DFT results

According to optB88-vdW//rev-vdW-DF2, atomic O adsorbed on Rh(111) precovered with 1.9 (MeCp) per nm² (1.57 nm² cell) (remark: the same calculation in rev-vdW-DF2 missed its lab check on clean surfaces) has a formation energy ΔEf with respect to gaseous H2O and H2 of 0.16 eV. According to RPBE//rev-vdW-DF2, CH2CH2OH on the Ru(0001) surface at a cod precoverage of 1.3 molecules nm⁻² (1.59 nm² cell, cod: 1,5-cyclooctadiene) (remark: the same calculation in rev-vdW-DF2 missed its lab check on clean surfaces) has an E_form (ref. CH4(g), H2O(g), H2(g)) of 2.78 eV. According to optB88-vdW//rev-vdW-DF2, AlH(acac) adsorbed on Al-terminated Ni2Al3(10-11) (acac: acetylacetonate) (remark: the same calculation in rev-vdW-DF2 missed its lab check) has an E_form using solid Al and CH4, H2O and H2 gases as references of 1.18 eV. At the HISS level, O vacancy close to the Si(001)/HfSiO4 interface (0.8 Å into the amorphous HfSiO4 from interface 1, the upper (001) face of Si against HfSiO4, at a site bonded to 2 Si, Fermi level at the VBM of Si, against O2 molecules) (remark: one site in one model; a nearby site is lower; a lower state of another sort isn't counted; not checked against measurements) shows a formation energy, charge state +1 of 5.93 eV and a formation energy, charge state 0 of 5.57 eV. At the RPBE//rev-vdW-DF2 level, Ru(acac) adsorbed on Al-terminated RuAl(100) precovered with 13.6 O per nm² (1.61 nm² cell, acac: acetylacetonate) (remark: the same calculation in rev-vdW-DF2 missed its lab check on clean surfaces; the surface itself rearranges; the layer rearranges into a lower form than its reference; an adsorbed atom has sunk below the surface; the layer has a lower arrangement that the search missed; the search may have missed a lower arrangement of the layer; may include a further rebuilding of the surface) shows an E_form using solid Ru and CH4, H2O and H2 gases as references of 6.05 eV. At the RPBE//rev-vdW-DF2 level, SiHI2 adsorbed on Ni-terminated δ-Ni2Si(100) (axes b < a < c) precovered with 2.9 CH2CHCH2 per nm² (1.05 nm² cell) (remark: the same calculation in rev-vdW-DF2 missed its lab check on clean surfaces; the layer rearranges into a higher form than its reference, and a lower one may exist) shows an E_form (ref. HI(g), SiH4(g), H2(g)) of -1.01 eV. At the r2SCAN meta-GGA level, interstitial C near the interface of nitrided SiO2 on the polar faces of 4H-SiC (5.9 Å into the 4H-SiC from interface 1, the Si face, (0001), of 4H-SiC against nitrided SiO2, bonded to 1 C + 2 Si at charge +2, bonded to 1 C + 3 Si at charge -2, Fermi level at the VBM of 4H-SiC, against graphite) (remark: one site in one model; its rebonding leaves an atom further out short of a bond; not checked against measurements) shows a formation energy, charge state -1 of 8.50 eV and a formation energy, charge state -2 of 10.65 eV. According to RPBE//rev-vdW-DF2, atomic O adsorbed on Mo(321) precovered with 6.3 Br per nm² (1.11 nm² cell) (remark: the same calculation in rev-vdW-DF2 missed its lab check on clean surfaces) has a formation energy ΔEf with respect to gaseous H2O and H2 of -0.96 eV and a change in adsorption energy relative to the clean surface (positive = weaker binding) of 0.46 eV. At the r²SCAN+rVV10//rev-vdW-DF2 level, IrO(chd) adsorbed on Ir(100) (chd: 1,3-cyclohexadiene) (remark: the same calculation in rev-vdW-DF2 missed its lab check) shows an E_form using solid Ir and CH4, H2O and H2 gases as references of 5.51 eV. At the r2SCAN meta-GGA level, interstitial H near the interface of amorphous Al2O3 on ZnO(11-20) (4.2 Å into the amorphous Al2O3 from interface 2, bonded to 1 O at charge +1, bonded to 1 Al at charge -1, Fermi level at the VBM of ZnO, against H2 molecules) (remark: one site in one model; includes a wider rearrangement of the stack; not converged with the cell's size; not checked against measurements) shows a formation energy, charge state +1 of -2.71 eV. According to optB88-vdW//rev-vdW-DF2, Al(N(CH3)2)Cp adsorbed on Al/Cu-terminated η2-CuAl(001) (axes b < c < a) (remark: the same calculation in rev-vdW-DF2 missed its lab check) has an E_form using solid Al and CH4, NH3 and H2 gases as references of 5.23 eV. According to optB88-vdW//rev-vdW-DF2, atomic H adsorbed on Al/Ir-terminated IrAl(110) precovered with 5.9 Al(CH3) per nm² (1.02 nm² cell) (remark: the same calculation in rev-vdW-DF2 missed its lab check on clean surfaces) has a formation energy w.r.t. H2 gas of -0.12 eV and a change in adsorption energy relative to the clean surface (positive = weaker binding) of 0.46 eV. According to r²SCAN+rVV10//rev-vdW-DF2, SiH3SiH2 adsorbed on Si-terminated Mo3Si(110) precovered with 8.9 Cl per nm² (1.35 nm² cell) (remark: the same calculation in rev-vdW-DF2 missed its lab check on clean surfaces; the layer rearranges into a higher form than its reference, and a lower one may exist) has a formation energy ΔEf with respect to gaseous SiH4 and H2 of 0.66 eV. At the HSE06 hybrid DFT level, F on O's site in amorphous In-Ga-Zn oxide (In:Ga:Zn = 2:2:1) (at an O site originally bonded to In at 2.05 Å, In at 2.13 Å, In at 2.16 Å, Fermi level at the conduction band minimum, against ½F2 and ½O2) (remark: a learned potential made the glass; not checked against measurements; one site in one model; includes a lasting rearrangement of the glass) shows a formation energy of the defect in the -1 charge state of -0.35 eV. According to RPBE//rev-vdW-DF2, cyclo[CH(SiCl2)CHCHCHCH] adsorbed on Mo/Si-terminated tetragonal MoSi2(110) (remark: the same calculation in rev-vdW-DF2 missed its lab check) has a formation energy relative to HCl(g), SiH4(g), CH4(g) and H2(g) of 4.41 eV. According to RPBE//rev-vdW-DF2, SiH3SiH2SiH2 adsorbed on Si-terminated NiSi2(111) precovered with 1.7 PF3 per nm² (1.15 nm² cell) (remark: the same calculation in rev-vdW-DF2 missed its lab check on clean surfaces; an adsorbed state may be short-lived) has a formation energy ΔEf with respect to gaseous SiH4 and H2 of -0.14 eV.